First-principles data

At the HSE06 hybrid DFT level, LaCu2O4 (I4_1/a) shows a magnetic moment of 0.14 μ_B/atom. According to optPBE-vdW, a sheet of MnV2S6 (C2/m) (2 layers) (remark: doubtful) has a magnetic moment of 0.10 μ_B/atom. According to DFT-LDA, a (010)-oriented surface of Sr3Cd2P4 (C2/m) (4.3 Å film) has an EA of 2.35 eV. According to optB88-vdW, a neutral Te interstitial in Zn5Se3Te2 (R3m) (40-atom cell, from the pure elements) (remark: doubtful: it includes the strain energy of another functional's geometry) has a formation energy of 3.12 eV. At the DFT (PBEsol) level, a neutral Sn antisite on the Pd site in PdAgCu4Sn2 (Pm) (32-atom cell, from the pure elements) shows a formation energy of 2.01 eV. According to HSE06 hybrid DFT, a neutral Li interstitial defect in NaIrS2 (P-3m1) (36-atom cell) has a theoretical maximum gap around the Fermi energy of 2.157 eV and a theoretical electronic gap between occupied and empty levels of 0.000 eV. At the PET-MAD-S 1.6 (machine-learned potential) level, CsPo (P6_3/mmc) shows a single-crystal elastic constant C44 of 6.25 GPa, a Poisson's ratio (Hill) of 0.326, a longitudinal acoustic velocity (polycrystalline average) of 1.942 km s⁻¹, an aggregate shear-wave velocity V_S of 0.986 km s⁻¹ and a Debye temperature (elastic) of 85.99 K. At the EAM (force field) level, Fe2Co4Ni3Pd (P1) shows a G_Hill of 55.83 GPa, a VRH-averaged elastic modulus E of 150.0 GPa, a Γ-point frequency of the computational cell's topmost phonon branch of 295.9 cm⁻¹, a ΔH_mix relative to FeCo2Ni2 (C2/m) and FeCo2Pd2 (C2/m) of 13.64 meV atom⁻¹, a Poisson's ratio (Hill) of 0.344 and a longitudinal acoustic velocity (polycrystalline average) of 5.093 km s⁻¹. At the r2SCAN meta-GGA level, Nb-site Ti (site 1 of 4) in Nb6WIr (Amm2) (1 in 24) shows a DOS within ~0.4 eV of E_F of 0.725 states/eV per atom. According to HSE06 hybrid DFT, Si-site Re in InSiTe3 (P-31m) (16.7% Re) (remark: doubtful: the k-mesh, or the interpolation on it, may be too coarse) has a theoretical electronic gap between occupied and empty levels of 0.183 eV. According to r2SCAN meta-GGA, Lu2AlGaC2 (Pm) has a DOS within ~0.4 eV of E_F of 0.108 states/eV per atom, a G_Hill of 91.16 GPa, a VRH-averaged elastic modulus E of 216.3 GPa, a ΔH_mix relative to LuAlC (Cmcm) and LuGaC (Cmcm) of -5.208 meV atom⁻¹, a Poisson's ratio (Hill) of 0.186 and a longitudinal acoustic velocity (polycrystalline average) of 5.239 km s⁻¹. At the r2SCAN meta-GGA level, Mg4Rh2IrAu (C2/m) shows a theoretical band gap of 0.00 eV. At the HSE06 hybrid DFT level, N-site As in RbVN2 (Fd-3m) (1 in 16) (remark: doubtful: the cell's symmetry or starting geometry may have kept it from a lower structure) shows a substitution energy E_sub of 1.85 eV. According to PBEsol+SOC, a two-dimensional (2D) nanosheet of chromium sulfide chloride (CrSCl) (Pmmn) (1 layer) has a magnetic moment of 1.00 μ_B/atom. According to HSE06 hybrid DFT, ordered Mg0.5Cd1.5Ge (Pn-3m) (remark: doubtful: it includes the strain energy of another functional's geometry) has a formation enthalpy of -0.01 eV atom⁻¹. According to HSE06 hybrid DFT, the (100) surface of GeSiCSn (Pmm2) (12.6 Å film) has an electron work function of 4.72 eV. According to DFT-LDA, a (001)-oriented surface of K2HgCl4 (C2/m) (20.6 Å film) has an ionization energy of 5.87 eV. At the r2SCAN meta-GGA level, a neutral missing O atom in LiTiNO (Pmmn) (32-atom cell, from the pure elements) (remark: doubtful) shows a formation energy of 6.01 eV. According to BEEF-vdW, Pb2SnS2Se (P-3m1) has a theoretical direct band gap of 0.199 eV. According to HSE06 hybrid DFT, a (010)-oriented surface of Sc2HfNiCu2Al3 (Amm2) (17.9 Å film) has an electron work function of 3.61 eV. At the vdW-DF2 level, Si-site Ge in SrPdAuSi2 (I-4m2) (1 in 10) shows a substitution energy E_sub of -0.18 eV. According to r2SCAN meta-GGA, alpha-tantalum has a bulk elastic modulus of 201 GPa. As measured, Ta (Im-3m) has a bulk modulus of 200 GPa (298 K, isothermal). At the r2SCAN meta-GGA level, Ti2AlC MAX phase (P63/mmc) shows a DOS within ~0.4 eV of E_F of 0.368 states/eV per atom. At the r2SCAN meta-GGA level, a (010)-oriented surface of VMo4 (C2/m) (8.7 Å film) shows an average nearest-neighbor distance of 2.603 angstrom, a slab thickness d between the centres of the outermost atoms of 6.480 angstrom and a shortest interatomic contact of 2.580 angstrom. According to HSE06+D3(BJ), a sheet of AuGaBrI3 (P1) (1 layer) has a theoretical band gap of 3.36 eV. At the r2SCAN meta-GGA level, a (11-20) slab of VGaO2 (about 8 Å thick (on the ordered crystal's own axes), with In for the outermost Ga) (remark: doubtful) shows a magnetic moment of 0.11 μ_B/atom. According to r²SCAN+rVV10, a (010)-oriented surface of ZrCoGa2 (Cmcm) (9.4 Å film) has an electron work function of 3.68 eV. According to HSE06 hybrid DFT, O-site N (2-fold site) in indium titanate (In2TiO5) (Cmcm) (1 in 30) has a theoretical electronic gap between occupied and empty levels of 2.042 eV, a total spin magnetic moment of the cell of 1 μB and a largest local spin magnetic moment μ_spin of 0.681 μB. According to DFT (PBEsol), a (100)-oriented surface of WFeIr2 (I4/mmm) (3.8 Å film) has an electron work function of 5.06 eV. According to HSE06 hybrid DFT, a (110)-oriented surface of La2NiSn4 (Amm2) (8.0 Å film) has a DOS within ~0.2 eV of E_F of 0.480 states/eV per atom. At the r2SCAN meta-GGA level, Pd-site Lu (site 1 of 2) in D022 TaPd3 (1 in 27) shows a substitution energy E_sub of 1.19 eV. According to r²SCAN+SOC, Sc substituting for Y (site 3 of 3) in MgY3Ag4 (P4/mmm) (1 in 12) has a substitution energy E_sub of 0.26 eV.